HSE06 on r2SCAN geometries gives an O atom (bonded to 1 In and 2 Ga; 3.53 Å from the defect) at interstitial H (charge +1; as a hydroxyl; nearest metals Ga at 2.4 Å, Zn at 2.7 Å, In at 2.7 Å, Ga at 2.8 Å and In at 3.0 Å) in amorphous In-Ga-Zn-O (In:Ga:Zn = 1:2:1) (remark: such values missed their lab check; a learned potential made the glass) a C_Q(¹⁷O) of 5.79 MHz.